DFT results

Li5GeN3 (C2221) by r²SCAN → bulk modulus 88 GPa